DFT results

formula; space group; system; method; remark; result
orthorhombic As2 Ga4 In1 Sb3; Imm2, #44; +2% biaxial strain in the (001) plane; DFT (r2SCAN); -; "strain energy per atom 6.033 meV/atom; average in-plane normal stress (+ tensile, − compressive) 1.712 GPa"
orthorhombic Ga1 Mg1 Ru1; Pmmm, #47; +2.4% biaxial strain in the (100) plane; r2SCAN+rVV10; -; "electronic DOS in a window of about ±0.2 eV centered on the Fermi energy 0.664 states/eV per atom; average vF 4.278 10⁵ m/s; strain energy per atom 7.491 meV/atom; average in-plane normal stress (+ tensile, − compressive) 2.626 GPa"
orthorhombic As1 In3 P2; Imm2, #44; -; DFT (LDA); -; frequency of the lowest Γ-point optical mode (negative values denote imaginary frequencies) 57.55 cm⁻¹
rhombohedral Ga1 H6 Y1; R-3m, #166; -; rSCAN; doubtful: it includes the strain energy of another functional's geometry; enthalpy of formation -0.1 eV atom⁻¹
IrRhPt10; I4/mmm; +3% biaxial strain in the (001) plane, other dimensions held; hybrid DFT (HSE06); -; "electronic DOS in a window of about ±0.4 eV centered on the Fermi energy 1.171 states/eV per atom; strain energy per atom 45.36 meV/atom; average in-plane normal stress (+ tensile, − compressive) 14.86 GPa"
hexagonal Xe; P6_3/mmc, #194; at 4.5 GPa; vdW-DF3-opt1; -; frequency of the lowest Γ-point optical mode (negative values denote imaginary frequencies) 45.99 cm⁻¹
rhombohedral Sc1 Se2 Y1; R3m, #160; -; DFT-PBEsol; doubtful; ωp ∥ c 1.661 eV
hexagonal Al2 In1 P3; P6_322, #182; -2.4% biaxial strain in the (10-10) plane; PET-OMAD-S (machine-learned potential); -; mean atomic volume 17 Å3/atom
triclinic Al1 In1 S2; P-1, #2; -; DFT-PBEsol; -; enthalpy of formation -0.8 eV atom⁻¹
Ta2Ru; Fmmm; -; HISS; -; electronic DOS in a window of about ±0.4 eV centered on the Fermi energy 0.488 states/eV per atom
cubic Cu1 Pt6 Sb1; Fm-3m, #225; -; DFT (LDA); -; enthalpy of formation -0.1 eV atom⁻¹
monoclinic O2 Sc6 Se3 Te1; C2/m, #12; -; TM; -; electronic DOS in a window of about ±0.4 eV centered on the Fermi energy 0.548 states/eV per atom